ceria (CeO2) (Fm-3m), vacancy of O, net spin 0 μB at charge +2 and 1 μB at charge +1
functional: r2SCAN + one-dimensional multiphonon theory with HSE06 coupling
remark: depends on the cell's size; near or past the s-wave limit, so it only shows fast capture; such values missed their lab check badly, and real capture can be far faster
electron capture cross section by direct multiphonon emission at 300 K for the defect in charge state +2: 3.8e-15 cm²

hydroxylated wurtzite ZnO(0001), with 5.6 bridging OH per nm², O atom (in C4H10AlO; bonded to C and Al, and to Zn of the surface) of the adsorbed product of the step O-H* + AlMe2(OiPr) → O-AlMe(OiPr)* + CH4, coverage 0.92 per nm²
functional: PBEsol ΔSCF on r2SCAN+rVV10 geometries
remark: its lab check passed, but had no case like this; the slab has an unscreened polarization field; the slab's own field lowers the top's lines by roughly 0.2 eV against the substrate's; the product may have lower forms
BE(O 1s) relative to E_vac of the surface prior to adsorption (single-line experimental calibration): 534.87 eV
EB(O 1s) − EB(substrate O 1s): 1.34 eV

β-Ga2O3, defect pair of N substituting for O and Li substituting for Ga, charge +1, spin 1, on the Ga site with 4 O at a mean 1.84 Å and the O site with 3 Ga at a mean 1.91 Å, about C1 symmetry
functional: PBEsol on HSE06 geometries
total net spin on gallium atoms: 0.09 electrons
total net spin on lithium atoms: 0.01 electrons
total net spin on nitrogen atoms: 1.30 electrons
total net spin on oxygen atoms: 0.60 electrons

ML GaS/ML Ga2S3 vdW heterostructure (Ga2S3 in the polar α-In2Se3 phase), 1×1 on 1×1 cells, the polar layer strained to fit, the polar layer's dipole away from GaS, which lies on its sixfold side
functional: rev-vdW-DF2
remark: not checked against measurements; this method probably binds layers somewhat too strongly
binding energy between the layers: 16.68 meV/Å^2

amorphous gallium zinc oxide with an atomic Ga:Zn ratio of 5:1, O atom (bonded to 2 Ga and 1 Zn; 2.77 Å from the defect) at an O vacancy holding one H (charge +1; as H on metal; the missing O was bonded to 2 Ga and 1 Zn; nearest metals Ga at 1.7 Å, Zn at 2.0 Å, Ga at 2.5 Å, Ga at 2.8 Å and Ga at 3.2 Å)
functional: r²SCAN
remark: such values missed their lab check; a learned potential made the glass
¹⁷O quadrupole coupling C_Q (eQV_zz/h): 5.54 MHz
η (EFG): 0.62

amorphous indium zinc oxide with an atomic In:Zn ratio of 5:1, In atom (bonded to 6 O at 2.11 to 2.63 Å), defect-free, quenched sample 5
functional: LAK on r2SCAN geometries
remark: such values missed their lab check, which had only other elements; a learned potential made the glass
¹¹⁵In nuclear quadrupole coupling constant (C_Q): 104 MHz

HfZrO4 (Pc), La on Zr's site next to N on O's site, polar orthorhombic phase, Hf and Zr in alternate (001) planes, charge +1, spin 1/2, on the O site with 2 Hf and 2 Zr at a mean 2.19 Å, about C1 symmetry, nucleus: Zr with 6 O at 1.97 to 2.25 Å and 1 N at 2.17 Å, 2.17 Å from the atom with the most spin
functional: HSE06
remark: the sign means little, as η is near 1
⁹¹Zr quadrupole coupling constant CQ: 40.0 MHz
quadrupole asymmetry parameter: 0.97

gaseous TaF2(NH2), name: amidodifluorotantalum
functional: binary-encounter-Bethe (BEB) theory on G0W0 levels//ωB97X-D3(BJ)
remark: not checked against measurements
electron-impact TICS at 50 eV: 9.66 Å²
electron-impact TICS at 70 eV: 10.3 Å²
electron-impact TICS at 100 eV: 10.3 Å²
electron-impact TICS at 200 eV: 8.57 Å²
electron-impact TICS at 500 eV: 5.28 Å²
electron-impact TICS at 1000 eV: 3.27 Å²